DFT results

β′-MoO3, Mo-site Zn (ZnMo) (site 2 of 2), 1 out of 8 by DD-RSH-CAM → computed largest gap near E_F 2.993 eV, computed E_LUMO − E_HOMO 2.993 eV, total spin moment per cell 4 Bohr magnetons, highest spin magnetic moment among all atomic sites 1.765 Bohr magnetons; vs measured: undoped MoO3 (α): band gap 3.0 eV (approximate, reported values vary from 2.7 to 3.2 eV)
UN2 (Fm-3m), As substituting for N, 1 in 32 by HISS → computed largest gap near E_F 1.454 eV, computed E_LUMO − E_HOMO 1.454 eV
orthorhombic AgAlSnSe4 (#74), neutral Sn-site vacancy (VSn), 28-atom simulation cell by HSE06 → computed largest gap near E_F 0.378 eV, computed E_LUMO − E_HOMO 0.000 eV; vs measured: undoped AgAlSnSe4 (tetragonal): band gap 1.85 eV
chalcopyrite CdGeP2 (I-42d) by HSE06 → computed largest gap near E_F 1.701 eV, computed E_LUMO − E_HOMO 1.701 eV; vs measured: band gap 1.8 eV (chalcopyrite, 298 K)